compound	system	functional	remark	result
Hf0.5Zr0.5O2:Dy (Pca2₁, 18.8% cation-site substitution, 4.69% of O sites vacant for charge balance)	unstressed, disorder represented by a single Hf13Zr13Dy6O61 quasirandom cell	DFT-r2SCAN	the polar phase is strongly distorted; a more distorted form of the stress-free polar phase is lower	mean static permittivity (at fixed strain) 25.4; static permittivity along the long axis a (at fixed strain) 21.8; static permittivity along b (at fixed strain) 24.8; static permittivity along the polar axis c (at fixed strain) 29.7
tetragonal (P42/nmc) ZrO2 doped with 6.25 at.% Si (cation basis)	unstressed, disorder represented by a single Zr30Si2O64 quasirandom cell	DFT (LDA)	the same calculation in r2SCAN+rVV10 missed its lab check	mean static permittivity (at fixed strain) 34.1; lowest principal static permittivity (at fixed strain) 25.8; middle principal static permittivity (at fixed strain) 36.0; highest principal static permittivity (at fixed strain) 40.6
N-doped Pca2₁ Hf0.5Zr0.5O2 with N substituting on 3.12% of the anion sublattice and compensating O vacancies on 1.56% of O sites	unstressed, disorder represented by a single Hf16Zr16O61N2 quasirandom cell	DFT (LDA)	-	mean static permittivity (at fixed strain) 22.6; static permittivity along the long axis a (at fixed strain) 20.2; static permittivity along b (at fixed strain) 24.2; static permittivity along the polar axis c (at fixed strain) 23.5
monoclinic (P21/c) ZrO2 with Gd on 6.25% of the cation sites and compensating vacancies on 1.56% of the O sites	clamped to the polar phase's (001) plane at +3% biaxial strain, in its own lowest orientation, one quasi-random Zr30Gd2O63 cell	r2SCAN+rVV10	not checked against measurements	mean static permittivity (at fixed strain) 19.9; static permittivity normal to the film (at fixed strain, with its long axis in the film's plane and its twofold axis in the film's plane) 21.6; mean optical permittivity 4.78; lowest principal static permittivity (at fixed strain) 17.2; middle principal static permittivity (at fixed strain) 20.8; highest principal static permittivity (at fixed strain) 21.7
anatase TiO2 with 1 Ca for Ti and 2 F for O in 8 formula units	lowest arrangement found, stress-free, space group P-42m, the ideal anatase cell's axes a ≤ b, single domain at 0 K and fixed strain	r2SCAN+rVV10 with PBEsol's Born charges and ε∞	this method missed its lab check	mean static permittivity 36.3; static permittivity along a 44.0; static permittivity along b 44.0; static permittivity along c 20.7
polar orthorhombic Hf0.5Zr0.5O2 (space group 29) with a cation-site Ce fraction of 6.25%	(001)-oriented film at +2% biaxial strain, single Hf15Zr15Ce2O64 special quasirandom structure	DFT-r2SCAN	not checked against measurements	mean static permittivity (at fixed strain) 27.8; static permittivity normal to the film (at fixed strain) 28.8; mean optical permittivity 5.00; static permittivity along the long axis a (at fixed strain) 22.5; static permittivity along b (at fixed strain) 32.1; static permittivity along the polar axis c (at fixed strain) 28.8
polar Pca2₁ phase of HfO2 with 6.25 cat.% Al and 6.25 cat.% Nb	(001)-oriented film at -2% biaxial strain, single Hf28Al2Nb2O64 special quasirandom structure	r2SCAN+rVV10	not checked against measurements	mean static permittivity (at fixed strain) 20.3; static permittivity normal to the film (at fixed strain) 21.7; mean optical permittivity 4.80; static permittivity along the long axis a (at fixed strain) 18.0; static permittivity along b (at fixed strain) 21.2; static permittivity along the polar axis c (at fixed strain) 21.7
polar orthorhombic ZrO2 (space group 29) with a cation-site Sn fraction of 25%	unstressed, disorder represented by a single Zr24Sn8O64 quasirandom cell	DFT-r2SCAN	-	mean static permittivity (at fixed strain) 26.3; static permittivity along the long axis a (at fixed strain) 18.0; static permittivity along b (at fixed strain) 27.0; static permittivity along the polar axis c (at fixed strain) 33.8